Calculated properties

We ran DFT-HSE06 on a Hf atom (bonded to 6 O at 1.92 to 2.35 Å; 3.4 Å from the defect's centre; 1.2 Å into the monoclinic HfO2 from the interface) at an O vacancy (charge 0; 3.4 Å into the monoclinic HfO2 from the interface) in a stack of m-HfO₂(001)/a-SiO₂ heterostructure (remark: one small model of the interface) and found that its IAO atomic charge of hafnium in the electronic ground state is 1.55 e.